Calculated properties

Task: estimate the r2SCAN+U result for SrMn3(P2O7)2 (space group P21/c) (at 600 K).
Answer: κ_L along a in a single 100 nm grain 1.5 W/(m·K), grain-interior phonon thermal conductivity parallel to b at 100 nm grain size 1.3 W/(m·K) and κ_L along c in a single 100 nm grain 1.5 W/(m·K)

Task: estimate the r2SCAN result for Lu6WO12 (space group R-3) (at 300 K).
Answer: κ_L along a in a single 100 nm grain 2.5 W/(m·K), grain-interior phonon thermal conductivity parallel to b at 100 nm grain size 2.5 W/(m·K) and κ_L along c in a single 100 nm grain 3.3 W/(m·K)

Task: estimate the r2SCAN result for Cr2NiB2 (space group Immm) (at 300 K).
Answer: κ_L along a in a single 100 nm grain 18 W/(m·K), grain-interior phonon thermal conductivity parallel to b at 100 nm grain size 19 W/(m·K) and κ_L along c in a single 100 nm grain 16 W/(m·K)

Q: What does r2SCAN+rVV10 give for CrVS4 (space group P-6m2) (at 300 K)?
A: The κ_L along a in a single 100 nm grain is 34 W/(m·K), the grain-interior phonon thermal conductivity parallel to b at 100 nm grain size is 34 W/(m·K) and the κ_L along c in a single 100 nm grain is 1.2 W/(m·K).

Task: estimate the r2SCAN+U result for CoF2 (space group P42/mnm) (at 300 K).
Answer: κ_L along a in a single 100 nm grain 6.6 W/(m·K), grain-interior phonon thermal conductivity parallel to b at 100 nm grain size 6.6 W/(m·K) and κ_L along c in a single 100 nm grain 11 W/(m·K)

Task: estimate the r2SCAN result for NbYbSr2O6 (space group P2_1/c) (calculated at 600 K).
Answer: κ_L along a in a single 100 nm grain 1.6 W/(m·K), grain-interior phonon thermal conductivity parallel to b at 100 nm grain size 1.5 W/(m·K) and κ_L along c in a single 100 nm grain 1.6 W/(m·K)

Task: estimate the r2SCAN+rVV10 result for BaGaSb (space group P3m1) (at 300 K).
Answer: κ_L along a in a single 100 nm grain 4.8 W/(m·K), grain-interior phonon thermal conductivity parallel to b at 100 nm grain size 4.8 W/(m·K) and κ_L along c in a single 100 nm grain 4.0 W/(m·K)

Q: What does r2SCAN+U give for MnCoMg14O16 (space group P4/mmm) (calculated at 600 K)?
A: The κ_L along a in a single 100 nm grain is 7.5 W/(m·K), the grain-interior phonon thermal conductivity parallel to b at 100 nm grain size is 7.5 W/(m·K) and the κ_L along c in a single 100 nm grain is 8.2 W/(m·K).

Q: What does r2SCAN give for Pt2CuCa7O12 (space group C2) (calculated at 300 K)?
A: The κ_L along a in a single 100 nm grain is 2.6 W/(m·K), the grain-interior phonon thermal conductivity parallel to b at 100 nm grain size is 1.9 W/(m·K) and the κ_L along c in a single 100 nm grain is 2.7 W/(m·K).

Task: estimate the r2SCAN result for Mg3V2O8 (space group R-3m) (at 300 K).
Answer: κ_L along a in a single 100 nm grain 6.2 W/(m·K), grain-interior phonon thermal conductivity parallel to b at 100 nm grain size 6.2 W/(m·K) and κ_L along c in a single 100 nm grain 6.5 W/(m·K)

Q: What does r2SCAN+U give for MnMgO2 (space group R-3m) (calculated at 300 K)?
A: The κ_L along a in a single 100 nm grain is 11 W/(m·K), the grain-interior phonon thermal conductivity parallel to b at 100 nm grain size is 11 W/(m·K) and the κ_L along c in a single 100 nm grain is 7.0 W/(m·K).

Task: estimate the r2SCAN result for GaAlO3 (space group Pna21) (at 600 K).
Answer: κ_L along a in a single 100 nm grain 2.1 W/(m·K), grain-interior phonon thermal conductivity parallel to b at 100 nm grain size 1.8 W/(m·K) and κ_L along c in a single 100 nm grain 1.8 W/(m·K)

Task: estimate the r2SCAN+rVV10 result for FeOCl-type TiNI (calculated at 600 K).
Answer: κ_L along a in a single 100 nm grain 4.8 W/(m·K), grain-interior phonon thermal conductivity parallel to b at 100 nm grain size 5.5 W/(m·K) and κ_L along c in a single 100 nm grain 0.38 W/(m·K)

Q: What does r2SCAN give for InLa3O6 (space group Cmc2_1) (calculated at 300 K)?
A: The κ_L along a in a single 100 nm grain is 2.1 W/(m·K), the grain-interior phonon thermal conductivity parallel to b at 100 nm grain size is 1.9 W/(m·K) and the κ_L along c in a single 100 nm grain is 2.7 W/(m·K).

Q: What does r2SCAN give for AlIn2MnS6 (space group C2/c) (calculated at 300 K)?
A: The κ_L along a in a single 100 nm grain is 1.0 W/(m·K), the grain-interior phonon thermal conductivity parallel to b at 100 nm grain size is 1.1 W/(m·K) and the κ_L along c in a single 100 nm grain is 1.2 W/(m·K).

Task: estimate the r2SCAN result for SrSiF (space group R-3m) (calculated at 600 K).
Answer: κ_L along a in a single 100 nm grain 3.3 W/(m·K), grain-interior phonon thermal conductivity parallel to b at 100 nm grain size 3.3 W/(m·K) and κ_L along c in a single 100 nm grain 1.6 W/(m·K)